Calculated properties

Compound & Symmetry & Case & Theory & Remark & Work function Φ [eV] & experiment \\
\hline
FeCo & - & (110)-cut slab, about 10 Å thick, with ruthenium in place of the outermost cobalt & r²SCAN & - & 5.06 & - \\
NaTl-type LiZn & Fd$\bar{3}$m & (111) face, 17.8 Å thick layer & PBE+D3(BJ) & - & 2.80 & - \\
V$_{2}$Cl$_{3}$Br$_{3}$ & - & ultrathin sheet & WC & doubtful & 5.72 & - \\
cubic wolfram (W) & Im$\bar{3}$m & (111) face, 10.1 Å thick layer & AM05 & - & 4.18 & work function = 4.39 eV (single crystal, (111) face, Smith data set) \\
tetragonal TiWRh$_{2}$ & P4/mmm & (110) face, 3.9 Å thick layer & rev-vdW-DF2 & - & 4.56 & - \\
AuSn4 & - & (001) film, about 10 Å thick, with Bi for the outermost Sn & optB88-vdW & - & 4.14 & - \\
hexagonal YGa$_{2}$ & P6/mmm & (11$\bar{2}$0) face, 6.3 Å thick layer & r²SCAN & - & 4.33 & - \\
Pd & - & (10-10) film, about 14 Å thick, with Ru for the outermost Pd & r²SCAN & doubtful & 4.72 & - \\